Calculations on MgMnTiO4 in #74 with r²SCAN+U yield a lesser of the donor's d share of the valence edge and the acceptor's d share of the conduction edge of 46 %.